Computed values

GGA-PBE run on body-centered cubic Al finished: density = 2.661 g/cm3, mean NN distance = 2.797 Å, lattice parameter a = 3.229 Å, mean Al-site bond distance (CN = 8) = 2.797 Å [experiment: Al (Fm-3m): density = 2.6989 g/cm³ (293 K, 99.996% purity)]
r2SCAN meta-GGA run on TiTaMoSi6 (P2) finished: density = 6.542 g/cm3, mean NN distance = 2.533 Å, lattice parameter a = 4.705 Å, lattice parameter b = 6.500 Å, length of lattice vector c = 4.716 Å, lattice angle β of the conventional cell = 119.8 degrees
GGA-PBE run on InSbO2Te2 (Cmmm) finished: density = 6.191 g/cm3, mean NN distance = 2.454 Å, lattice parameter a = 6.969 Å, lattice parameter b = 12.47 Å, length of lattice vector c = 3.233 Å, mean Te-site bond distance (CN = 2) = 3.190 Å
GGA-PBEsol run on FeCoPt2 (P4/mmm) finished: density = 15.87 g/cm3, mean NN distance = 2.639 Å, lattice parameter a = 2.670 Å, length of lattice vector c = 7.409 Å, minimum pair distance r_min around Pt sites = 2.632 Å
GGA-PBEsol run on ordered Ta3Ge0.5Si0.5 (Pm-3), +1% (110) biaxial strain finished: density = 14.79 g/cm3, mean NN distance = 2.607 Å, shortest Ge nearest-neighbour distance = 2.837 Å, longest Ge bond length in the first coordination shell = 2.872 Å, lattice strain Δd/d0 of the (110) planes = -1.014 %
GGA-PBEsol run on Mo2RuCu (P4mm) finished: density = 10.59 g/cm3, mean NN distance = 2.614 Å, lattice parameter a = 3.165 Å, length of lattice vector c = 5.584 Å, mean Mo-site bond distance (CN = 14) = 2.824 Å
GGA-PBEsol run on HgMg2SeTe2 (P3m1) finished: density = 5.160 g/cm3, mean NN distance = 2.691 Å, lattice parameter a = 4.473 Å, length of lattice vector c = 10.84 Å, mean Mg-site bond distance (CN = 4) = 2.704 Å
GGA-PBE run on pyrochlore Gd2Sn2O7, -3% (001) biaxial strain finished: density = 7.740 g/cm3, mean NN distance = 2.115 Å, shortest Sn nearest-neighbour distance = 2.050 Å, longest Sn bond length in the first coordination shell = 2.069 Å, lattice strain Δd/d0 of the (001) planes = 2.185 %
GGA-PBE run on H4CoO2BrCl (Cm), magnetic moments reversed on every other (001) plane finished: density = 2.690 g/cm3, mean NN distance = 1.386 Å
GGA-PBEsol run on La2NiAlO6 (P4/mmm) finished: density = 7.073 g/cm3, mean NN distance = 2.036 Å, lattice parameter a = 5.308 Å, length of lattice vector c = 3.829 Å, mean Ni-site bond distance (CN = 6) = 1.895 Å
r2SCAN meta-GGA run on Li2Ta4O11 (R-3c) finished: density = 7.397 g/cm3, mean NN distance = 1.972 Å, lattice parameter a = 6.228 Å, length of lattice vector c = 36.64 Å, mean Li-site bond distance (CN = 7) = 2.525 Å
GGA-PBE run on LiNiP (P4/nmm) finished: density = 3.958 g/cm3, mean NN distance = 2.368 Å, lattice parameter a = 3.730 Å, length of lattice vector c = 5.825 Å, mean Ni-site bond distance (CN = 4) = 2.264 Å